Computed values

[r²SCAN+D4] Lu2S3 (0001) [R-3c], 9.0 Å film: ionization energy = 7.4 eV
[revPBE+D3(BJ)] SnGe (10-10) [P-3m1], 11.1 Å film, hydrogen-capped (remark: doubtful): density of states within about 0.2 eV of the Fermi level = 0.051 states/eV per atom
[GGA-PBE] Sn3Ge5 [P3m1], neutral Sn vacancy (next to 4 Sn), 32-atom cell, Sn-rich: formation energy = 0.5 eV
[r²SCAN+rVV10] GaBP2 (100) [P-4m2], 8.8 Å film (remark: doubtful: it includes the strain energy of another functional's geometry): surface energy = 1.2 J/m2
[GGA-PBEsol] SnPbFeTaO6 [F-43m] (remark: not the ground state): net magnetic moment = 0.5 μB/atom
[MACE-MPA-0 (machine-learned potential)] MoAlB MAB phase, Pb on the Al site, 1 in 10: substitution energy = 3.1 eV
[PW91] orthorhombic InS (010) [Pnnm], 16.0 Å film (remark: doubtful: it includes the strain energy of another functional's geometry): surface energy = 0.6 J/m2
[r²SCAN] GeSb2Te4 [R-3m], (10-11) surface, 11.3 Å film: surface energy = 0.2 J/m2
[GGA-PBEsol] BaZrO3 [Cmmm], N substituting for O (site 2 of 2), under +0.8% of biaxial strain in the (110) plane, 4.17% N: net spin moment of the cell = 1 μB, largest spin moment on one atom = 0.619 μB
[GGA-PBEsol] WMo [Pmmm], Zr on the W site (next to 4 Mo and 4 W), 6.25% Zr: lattice constant a = 3.154 Å, lattice constant b = 4.452 Å, lattice constant c = 8.921 Å, mean distance from the doped site to its 8 nearest neighbours = 2.770 Å, change in volume per atom = 0.789 %
[r²SCAN] Si7Ge [R3], Ga on the Ge site, 1 in 4: lattice constant a = 9.457 Å, lattice constant c = 5.755 Å, mean distance from the doped site to its 4 nearest neighbours = 2.426 Å, change in volume per atom = -0.130 %
[GGA-PBEsol] HfTaNbC3 (100) [Imm2], 9.5 Å film: surface energy = 3.7 J/m2
[PET-OMAD-S (machine-learned potential)] CsPbBrCl2 perovskite [P4/mmm]: volume = 37 Å³/atom
[GGA-PBE] zinc-blende SiGe [F-43m], (110) surface, 11.9 Å film, hydrogen-capped: ionization energy = 4.5 eV
[GGA-PBEsol] Co2As [Pnma] (remark: doubtful): formation energy = -0.2 eV/atom; vs experiment: Co2As (phase not stated): formation enthalpy -39.7 kJ/mol, or -0.137 eV/atom (298.15 K)
[revPBE+D3(BJ)] hexagonal Rb3Sb (0001) [P63/mmc], 16.7 Å film: theoretical band gap = 0.3 eV; vs experiment: bulk Rb3Sb (β, Fm-3m): band gap 1.0 eV